First-principles data

MACE-MPA-0 (machine-learned potential) predicts that ordered In$_{0.5}$Al$_{0.5}$BN$_2$ (I-42m, no. 121) has a lowest optical phonon at the zone centre (negative if imaginary) of 215.2 cm⁻¹.
DFT-PBEsol gives Ga$_2$AlPAs$_2$ (Imm2, no. 44) a lowest optical phonon at the zone centre (negative if imaginary) of 71.39 cm⁻¹.
PET-OMat-S (machine-learned potential) gives Pt$_6$AgAuZn$_4$ (I4/mmm, no. 139) a lowest optical phonon at the zone centre (negative if imaginary) of 53.78 cm⁻¹.
MACE-MPA-0+D3(BJ) (machine-learned potential) predicts that In$_2$AsPO$_6$ (R3m, no. 160) has a lowest optical phonon at the zone centre (negative if imaginary) of -47.35 cm⁻¹.
DFT-PBEsol predicts that ZrTiSi (P-62m, no. 189) has a lowest optical phonon at the zone centre (negative if imaginary) of 163.3 cm⁻¹.
DFT-PBEsol predicts that Ni$_3$AgSn$_2$Sb (Cm, no. 8) has a lowest optical phonon at the zone centre (negative if imaginary) of 78.56 cm⁻¹.
PET-OMat-S (machine-learned potential) gives Ca$_2$TiS$_2$Se$_2$ (I4/mmm, no. 139) a lowest optical phonon at the zone centre (negative if imaginary) of -55.56 cm⁻¹.
DFT-PBEsol gives Y$_6$As$_2$P$_3$Te (C2/m, no. 12) a lowest optical phonon at the zone centre (negative if imaginary) of 74.53 cm⁻¹.
rVV10 predicts that C$_4$H$_{10}$Br$_2$CuN$_{10}$ (P-1, no. 2) has a lowest optical phonon at the zone centre (negative if imaginary) of 54.67 cm⁻¹.
DFT-r2SCAN predicts that Co$_2$PdPtFe$_8$ (C2/m, no. 12) has a lowest optical phonon at the zone centre (negative if imaginary) of 31.19 cm⁻¹.
DFT-PBEsol gives La$_3$Al$_4$Ge$_2$ (C2/m, no. 12) a lowest optical phonon at the zone centre (negative if imaginary) of 72.62 cm⁻¹.
PET-OMat-S (machine-learned potential) gives Lu$_4$PdPtAl$_2$ (Pmm2, no. 25) a lowest optical phonon at the zone centre (negative if imaginary) of 40.80 cm⁻¹.
MACE-MPA-0 (machine-learned potential) gives MnCuGa$_2$ (P4/mmm, no. 123) a lowest optical phonon at the zone centre (negative if imaginary) of 85.61 cm⁻¹.
PET-OMat-S (machine-learned potential) gives CrRuPd$_6$ (P4/mmm, no. 123) a lowest optical phonon at the zone centre (negative if imaginary) of 76.29 cm⁻¹.
PET-OMAD-S+D3(BJ) (machine-learned potential) gives Sr$_2$GaP$_2$O$_8$F$_2$ (P2$_1$/c, no. 14) (+1.5% biaxial strain in the (001) plane, other dimensions held) a lowest optical phonon at the zone centre (negative if imaginary) of 61.79 cm⁻¹.
SevenNet-l3i5 (machine-learned potential) predicts that La$_6$SnPb$_2$ (Amm2, no. 38) (remark: doubtful) has a lowest optical phonon at the zone centre (negative if imaginary) of 34.56 cm⁻¹.
DFT-PBEsol predicts that BaPdAuGa (R3m, no. 160) has a lowest optical phonon at the zone centre (negative if imaginary) of 59.35 cm⁻¹.
DFT-r2SCAN predicts that CdSiO3 (P21/c) has a lowest optical phonon at the zone centre (negative if imaginary) of 39.80 cm⁻¹.
SG4 gives Sc$_3$Cu$_2$Hg (P4/mmm, no. 123) a lowest optical phonon at the zone centre (negative if imaginary) of 73.55 cm⁻¹.
PET-OMat-S (machine-learned potential) predicts that ordered Mg$_{0.25}$Cd$_{0.75}$Se$_{0.5}$Te$_{0.5}$ (P3m1, no. 156) has a lowest optical phonon at the zone centre (negative if imaginary) of 26.66 cm⁻¹.
DFT-HSE06 gives Sr$_2$RuZnO$_6$ (I4/m, no. 87) a lowest optical phonon at the zone centre (negative if imaginary) of 74.12 cm⁻¹.
PET-OMat-S (machine-learned potential) predicts that HfMnRhCo (F-43m, no. 216) has a lowest optical phonon at the zone centre (negative if imaginary) of 164.4 cm⁻¹.
PET-MAD-S 1.6+D3(BJ) (machine-learned potential) gives SnZnAg2STe3 (Cm) a lowest optical phonon at the zone centre (negative if imaginary) of 36.53 cm⁻¹.
SevenNet-0 (machine-learned potential) gives TaNb$_4$MoC$_3$ (Cm, no. 8) a lowest optical phonon at the zone centre (negative if imaginary) of 104.9 cm⁻¹.